{"formula": "rhombohedral FrRbS", "sg": "R3̄m, no. 166", "case": "(0001) facet", "xc": "r2SCAN+rVV10", "semilocal ionisation energy [eV]": 2.59, "semilocal electron affinity [eV]": 0.71}
{"formula": "CsMgAs", "sg": "P4/nmm", "case": "(001) surface", "xc": "r2SCAN+rVV10", "semilocal ionisation energy [eV]": 1.57, "semilocal electron affinity [eV]": 0.09}
{"formula": "orthorhombic Cs₂Pb₂O₃", "sg": "Pnma, no. 62", "case": "(100) facet", "xc": "r²SCAN", "semilocal ionisation energy [eV]": 3.46, "semilocal electron affinity [eV]": 0.67}
{"formula": "cubic Ho₂MgTe₄", "sg": "Fd3̄m, no. 227", "case": "(100) facet", "xc": "r²SCAN", "remark": "4f levels left out", "semilocal ionisation energy [eV]": 5.74, "semilocal electron affinity [eV]": 4.71}